DFT results

Q: What does r2SCAN give for MnPt11Ge24 (P2/m)?
A: The calculated band gap is 0.00 eV.